First-principles data

Compound  Method  Remark  Thermochemical threshold at 0 K [eV]
gas-phase dissociative ionization e⁻ + Sb(NMe2)2 → Sb(NMe2) + NMe2⁺ (rearranged) + 2 e⁻  PBE0-D3(BJ)//ωB97X-D3(BJ)  not checked against measurements; a ground state's spin is unsure  7.88